r2SCAN+rVV10 run on bare (111) face of copper, reaction MoO2Cl2 → MoO2Cl* + Cl* at a full inhibitor layer of ethanol (bound by EtOH → C2H5O* + ½ H2; 4.7 per nm²), supercell area of 1.48 nm² finished: Bader charge of the reacting Cu atom at the transition state = 0.10 e, Bader charge of the reacting Mo atom at the transition state = 2.22 e, Bader charge of the reacting Cl atom at the transition state = -0.58 e
r2SCAN+rVV10 run on Cu2O(100) with 5.6 bridging OH per nm² (a model of copper's native oxide), reaction Hf(OiPr)4 → Hf(OiPr)3* + OiPr* (with further changes of bonds; Hf(OiPr)4 = tetraisopropoxohafnium), 1.43 nm² cell (remark: crowded by its periodic images) finished: Bader charge of the reacting Cu atom at the transition state = 0.60 e, Bader charge of the reacting Hf atom at the transition state = 2.62 e